Simulation summary

crystal  space group  system  theory  remark  result  observed
GaN covered by amorphous Al$_{0.9}$Y$_{0.1}$O$_{1.5}$  -  -  r²SCAN  a learned potential made the glass  dielectric film density 3.251 g/cm^3; electronic dielectric constant of the gate insulator 2.806  -
rhombohedral Ca-La-Ir compound CaLa$_2$Ir  R$\bar{3}$m  -  r²SCAN  -  size of the La NMR quadrupolar coupling C$_Q$ 0.813 MHz; frequency of the uppermost La NQR line 0.174 MHz; electric field gradient V$_{zz}$ at Ir -3.23 ×10²¹ V/m²; quadrupole asymmetry parameter for iridium 0.00; size of the Ir NMR quadrupolar coupling C$_Q$ 63.8 MHz; frequency of the uppermost Ir NQR line 31.9 MHz  -
trigonal yttrium chromium oxide YCr$_2$O$_6$  P$\bar{3}$1m  -  r²SCAN  -  spin wave stiffness parameter D$_{sw}$ 644 meV Å²; magnetic exchange stiffness (A$_{ex}$) 7.6 pJ/m  -
orthorhombic SrB$_2$O$_4$  Pbcn  at 300 K  r²SCAN  -  a-axis phonon thermal conductivity κ$_{ph}$ 3.4 W/m·K; κ$_L$ along b 11 W/m·K; c-axis lattice thermal conductivity 2.7 W/m·K  -
Cu2As2O7  C2/c  at 300 K  r²SCAN  -  median heat-carrier MFP 11 nm; median phonon scattering time for heat-carrying modes 4.1 ps  -
Ca2Mg(PO4)2·2H2O  P-1  V on Mg's site  r²SCAN with HSE06 band edges  -  zero-phonon line for electron capture in charge state +1 3.89 eV  -
tetragonal Rh-Pd-Pt compound Rh$_4$PdPt$_5$  P4/mmm  -  r²SCAN + SOC  -  orbital moment per Pd atom (M ∥ c) 0.029 Bohr magnetons; orbital magnetic moment of palladium with spins along the a axis 0.001 Bohr magnetons  -
hexagonal lanthanum gold indium germanide La$_3$AuIn$_3$Ge$_2$  P$\bar{6}$2m  -  r²SCAN  -  electric field gradient V$_{zz}$ at Au -4.99 ×10²¹ V/m²; quadrupole asymmetry parameter for gold 0.00  -
tetragonal copper mercury gallium telluride CuHg$_2$GaTe$_4$  I$\bar{4}$2m  -  HSE06 + SOC  -  relaxation-time-normalized electrical conductivity of the undoped crystal parallel to the a axis at 300 K 0.00059 ×10¹⁸ per Ω m s; relaxation-time-normalized electrical conductivity of the undoped crystal parallel to the a axis at 600 K 0.062 ×10¹⁸ per Ω m s; relaxation-time-normalized electrical conductivity of the undoped crystal parallel to the a axis at 900 K 0.36 ×10¹⁸ per Ω m s; intrinsic σ/τ along c at 300 K 0.00042 ×10¹⁸ per Ω m s; intrinsic σ/τ along c at 600 K 0.047 ×10¹⁸ per Ω m s; intrinsic σ/τ along c at 900 K 0.28 ×10¹⁸ per Ω m s  -
tetragonal Pd-Cu-Au compound Pd$_3$Cu$_4$Au  P4/mmm  197Au Mössbauer spectrum  r²SCAN  -  gold quadrupole splitting Δ -0.75 mm/s; electric field gradient V$_{zz}$ at Au -7.06 ×10²¹ V/m²; quadrupole asymmetry parameter for gold 0.00  -
orthorhombic radium indium oxide Ra$_2$In$_2$O$_5$  Ima2  substitutional vanadium on the indium site, site 4b at 0.25 0.56 0.02, in the growth that favours it most  r²SCAN with HSE06 band edges  further charges may be stable  energy of defect formation with the Fermi level at the gap centre -1.49 eV  -
Na5Ni6O12  P1  -  r²SCAN+U  -  formation energy relative to the convex hull 5 meV/atom; density 4.71 g/cm^3  -
La4IrAg2  C2/m  -  r²SCAN  -  volume 31.2 Å^3/atom  -
orthorhombic Ba-Mg-Bi compound Ba$_2$MgBi$_2$  Cmc2$_1$  -  HSE06 + SOC  -  Seebeck tensor component S$_{aa}$ at 300 K without doping -75 μV K⁻¹  -
rhombohedral Mn-Ni-Al compound MnNi$_4$Al$_3$  R$\bar{3}$m  -  r²SCAN + SOC  -  orbital moment per Mn atom (M ∥ c) 0.017 Bohr magnetons; orbital magnetic moment of manganese with spins along the a axis 0.015 Bohr magnetons  -
V2Sb  I4/mmm  -  r²SCAN + SOC  -  magnetocrystalline anisotropy constant 0.36 MJ/m³; magnetocrystalline energy 0.061 meV per magnetic atom  -
monoclinic RuHCl$_6$  C2/m  -  r²SCAN + SOC  -  μ$_{orb}$ of Ru (spins ∥ [1 0 −0.97]) 0.025 Bohr magnetons; μ$_{orb}$ of Ru (spins ∥ [0.95 0 1]) 0.012 Bohr magnetons  -
Ir2AuSi4  R-3m  -  r²SCAN  -  size of the Au NMR quadrupolar coupling C$_Q$ 422 MHz; frequency of the uppermost Au NQR line 211 MHz  -
orthorhombic Ni-Rh-Pt compound NiRh$_5$Pt$_6$  Immm  -  r²SCAN + SOC  -  μ$_{orb}$ of Ni (spins ∥ b) 0.042 Bohr magnetons; orbital magnetic moment of nickel with spins along the a axis 0.022 Bohr magnetons  -
Sc4Pt2AgAu  R-3m  -  r²SCAN  -  electric field gradient V$_{zz}$ at Pt 0.60 ×10²¹ V/m²; quadrupole asymmetry parameter for platinum 0.00; electric field gradient V$_{zz}$ at Au 1.42 ×10²¹ V/m²; quadrupole asymmetry parameter for gold 0.00  -
monoclinic calcium iridium fluoride CaIrF$_6$  C2/m  193Ir Mössbauer spectrum  r²SCAN  -  iridium quadrupole splitting Δ -7.18 mm/s; electric field gradient V$_{zz}$ at Ir -46.6 ×10²¹ V/m²; quadrupole asymmetry parameter for iridium 0.01  -
RbNa2CrF8  P-1  -  r²SCAN+U  -  m$_h$* along b 5.2 mₑ; effective mass of holes at 22° to the a-axis 18 mₑ; m$_h$ at 19° to the (001) plane normal 45 mₑ  -
tetragonal barium gold tin antimonide BaAu$_2$SnSb  I$\bar{4}$m2  197Au Mössbauer spectrum  r²SCAN+rVV10  -  gold quadrupole splitting Δ -1.37 mm/s; electric field gradient V$_{zz}$ at Au -12.8 ×10²¹ V/m²; quadrupole asymmetry parameter for gold 0.26  -
tetragonal vanadium chromium iridium nitride V$_2$CrIrN  P4/mmm  -  r²SCAN + SOC  -  magnetocrystalline anisotropy constant -2.80 MJ/m³; magnetocrystalline energy -0.51 meV per magnetic atom  -
monoclinic PdGeS$_3$  C2/m  holes  HSE06 + SOC  -  thermopower at 600 K for a doping level of 1e+18 cm⁻³ 624 μV K⁻¹; thermopower at 600 K for a doping level of 1e+19 cm⁻³ 427 μV K⁻¹; thermopower at 600 K for a doping level of 1e+20 cm⁻³ 237 μV K⁻¹; thermopower at 600 K for a doping level of 1e+21 cm⁻³ 108 μV K⁻¹  -
monoclinic Be$_2$Ge$_2$As$_3$P  C2  -  r²SCAN  -  root-mean-square displacement of Be along one axis at 0 K 0.066 Å; root-mean-square displacement of Ge along one axis at 0 K 0.039 Å; root-mean-square displacement of As along one axis at 0 K 0.039 Å; root-mean-square displacement of P along one axis at 0 K 0.047 Å  -
rhombohedral Sc-Co-Ir compound Sc$_4$CoIr$_2$  R$\bar{3}$m  -  r²SCAN  -  size of the Ir NMR quadrupolar coupling C$_Q$ 14.8 MHz; frequency of the uppermost Ir NQR line 7.80 MHz  -
hexagonal calcium platinum antimonide Ca$_6$PtSb$_2$  P$\bar{6}$2m  -  r²SCAN+rVV10  -  second-order elastic constant C$_{11}$ 72.3 GPa; second-order elastic constant C$_{12}$ 31.7 GPa; second-order elastic constant C$_{13}$ 27.3 GPa; second-order elastic constant C$_{33}$ 74.7 GPa; second-order elastic constant C$_{44}$ 21.4 GPa  -
Hf2FeCoIr2In2  P-4m2  -  r²SCAN  -  resistivity–mean free path product along the worst axis 22.8 ×10⁻¹⁶ Ω m²; degree of spin polarization of the current 16 %  -
monoclinic Sn(NH$_2$)$_2$F$_2$  C2/m  at 300 K  r²SCAN+rVV10  -  frequency at which the normalised accumulated lattice thermal conductivity for 100 nm crystallites reaches 50% 92 cm^-1  -
Si-I  -  W$_{i}$  DD-RSH-CAM  -  (+/0) donor level above the valence band 0.40 eV; (+/0) donor level below the conduction band 0.69 eV  Si (Fd-3m): defect level above the valence band 0.4 eV (for W, donor, interstitial W, DLTS)
orthorhombic NbO$_2$I  Pnma  electrons  r²SCAN + SOC  The undoped crystal's own electrons and holes change the coefficient by 10 μV/K or more up to 10¹⁸ per cm³ at 900 K, and the second set's often at heavier doping and lower temperature too. Those values hang on the gap, and on giving electrons and holes the same relaxation time. r2SCAN usually makes a gap too narrow. HSE06 gives these bands a gap of 1.67 eV  peak τ-scaled power factor σS²/τ at 300 K under the constraint abs(S) ≥ 100 μV K⁻¹ 5.9 ×10¹⁰ W/(m K² s)  -